Crystal; Symmetry; System; Functional; Result
GeBrF; Pna21; -; HSE06; computed Eg 4.3 eV
tetragonal PtPd2H2; I4/mmm, no. 139; -; r2SCAN; average volume per atom 10 Å³/atom
cubic Tc3ThC; Pm-3m, no. 221; wavelength: 633, thickness: 10; PBEsol, for the best-conducting or the mean polarisation; ħω_p of the lowest plasmon (most conductive polarisation or polarisation average) 12.64 eV
tetragonal HgMg2Ca2; I4/mmm, no. 139; -; r2SCAN; magnetization M 0.0 Bohr magnetons per atom
rhombohedral InZnCuF6; R3, no. 146; -; r2SCAN; magnetization M 0.0 Bohr magnetons per atom
NaPb2SbS4; Cm; -; r2SCAN with spin-orbit coupling; electronic band gap Eg at the r²SCAN+SOC level 0.94 eV
hexagonal perovskite Nb4Ba5O15; -; -; r2SCAN+rVV10; magnetization M 0.0 Bohr magnetons per atom
Bi2GeTeSe3; R3m; -; r2SCAN+rVV10; average volume per atom 28 Å³/atom